## single Co adatom on Mo(110) with Ga in a quarter of its top layer
r²SCAN+rVV10 results
remark: the added element's arrangement is assumed
nearest Mo neighbor distance at the minimum-energy binding site: 2.39 Å
h_ad at the global-minimum site (zero at the clean surface's outermost atom): 1.49 Å
Bader charge in the ground-state adsorption site: -0.22 e
adatom local spin magnetic moment, magnitude, by Hirshfeld analysis at the energetically most favorable site: 2.02 μ_B